Q: What does Stillinger-Weber (force field) give for HgS$_6$SeZn$_6$ (R3m)?
A: The bulk modulus is 81 GPa.